| Formula | System | Functional | Remark | Potential energy relative to the slab at rest and the projectile at infinity [eV] |
|---|---|---|---|---|
| fluorinated monoclinic HfO2(-111), with 18.3 F per nm² | one impact of a neutral 25 eV Ne atom, incident along the normal, aimed at a point 0.1 Å from the highest Hf atom, on a line that passes 0.54 Å from F 1.8 Å above the top and 0.10 Å from Hf at the top, slab at 0 K, at the moment of the greatest force on the projectile | PBEsol on r²SCAN geometries | not checked against measurements; one trajectory, not a mean | 10.14 |